Calculated properties

At the DFT-r2SCAN level, the BeCdGe2P4(001) surface (I-4, #82) (outermost layer a half layer of CdGe, subsurface 2 P) shows a surface energy averaged over both terminations of 1.02 J/m², an energy of the lowest unoccupied surface state below the CBM of 0.66 eV and a mean tensile surface stress averaged over in-plane directions of 1.9 N/m.
At the r2SCAN+rVV10 level, the La2OSe2(101) surface (Pnma, #62) (outermost layer Se (out of LaSe), subsurface La (out of LaSe) and Se) shows an occupied surface-state energy relative to the VBM of 0.21 eV and an isotropic surface stress f (tensile positive) of -0.1 N/m.
According to r2SCAN with HSE06 band edges, Ge at the Sb position (Ge_Sb) in half-Heusler NiSbSc has a charge-state transition level (-/0) referenced to the VBM of 0.02 eV and a charge-state transition level (-/0) under the CBM of 0.37 eV.
At the r2SCAN+rVV10 level, the CdMg2S2Se(100) surface (Cmc2_1, #36) (outermost layer MgS, subsurface MgS, from the bulk band edges) shows an electron affinity (EA) of 3.66 eV.
According to DFT-HSE06, N at the O position adjacent to N at the O position (N_O–N_O) in cubic O3Sc2 (Ia-3, #206) has a metastable charge-state transition level (0/+) referenced to the VBM of 3.28 eV, a metastable charge-state transition level (0/+) under the CBM of 2.42 eV, a metastable charge-state transition level (-/0) referenced to the VBM of 3.52 eV, a metastable charge-state transition level (-/0) under the CBM of 2.17 eV, a metastable charge-state transition level (2-/-) referenced to the VBM of 2.70 eV and a metastable charge-state transition level (2-/-) under the CBM of 2.99 eV.
According to DFT-r2SCAN, the Ga2La3Pt4(010) surface (C2/m, #12) (outermost layer Ga2La3Pt4, subsurface Ga2La3Pt4) has a workfunction of 3.43 eV.
According to r2SCAN+rVV10 with HSE06 band edges, In on Cd's site in CdCON2H4Cl2 (P-1) (in equilibrium with the phases into which the crystal would decompose) (remark: further charges may be stable) has a midgap formation energy of 0.72 eV.
According to r2SCAN with HSE06 band edges, Cu vacancy in Cu2HgSiS4 (Pmn21) has a charge-state transition level (-/0) referenced to the VBM of 0.07 eV and a charge-state transition level (-/0) under the CBM of 1.57 eV.
According to r2SCAN+rVV10 with HSE06 band edges, the Bi vacancy (V_Bi) in BiSbTe3 (P2/m, #10) (in the growth that favours it most) (remark: further charges may be stable) has a midgap formation energy of 0.29 eV.
According to r2SCAN with HSE06 band edges, the Ga vacancy (V_Ga) in perovskite GaO3Y (in the growth that favours it most) (remark: further charges may be stable) has a midgap formation energy of 1.32 eV.
At the DFT-HSE06 level, Br6Mg2Sn (P-31m, #162) shows a computed 1L band gap of 3.88 eV.
According to DFT-r2SCAN, the CaP2Zn2(10-12) surface (P-3m1, #164) (outermost layer P, subsurface Zn) has an isotropic surface stress f (tensile positive) of 0.2 N/m.
According to DFT-r2SCAN, the (001) surface of SmCu2Ge2 (I4/mmm) (ending in Sm over Ge and, on the other side, ending in Ge over 2 Cu) has a surface energy averaged over both terminations of 1.57 J/m² and a mean tensile surface stress averaged over in-plane directions of -0.3 N/m.
At the DFT-r2SCAN level, the Ba2F8Ru(010) surface (C2/m, #12) (outermost layer 2 F, subsurface Ba2RuF4) shows a vertical relaxation of surface fluorine (negative towards the centre of the slab) of -0.13 angstrom.
At the r2SCAN+rVV10 level, Ca8N2Sn (Immm, #71) shows an exfoliation energy (E_exf) of 79.8 meV/Å^2, a layer exfoliation energy (ΔE_exf) of 376 meV/atom, a monolayer DOS at EF of 0.83 per eV per atom, a work function of the layer of 3.11 eV and a single-layer thickness (outermost atoms, center to center) of 3.33 angstrom.
According to r2SCAN+rVV10 with HSE06 band edges, F at the Se position (F_Se) in ordered Mg0.5Hg0.25Cd0.25Se (I-42m, #121) (in the growth that favours it most) has a formation energy (charge +1, Fermi level at VBM) of 0.23 eV, a formation energy (charge 0, Fermi level at VBM) of 2.17 eV and a formation energy (charge -1, Fermi level at VBM) of 3.17 eV.